First-principles data

Calculations on an α-In2Se3-type In2S3 monolayer (relaxed from a polar start, fourfold metal below and sixfold above) with PBEsol in Quantum ESPRESSO on VASP's geometries (remark: not checked against measurements; another form is lower than the polar one) yield an out-of-plane 2D polarization (positive upward) of -13.09 pC/m.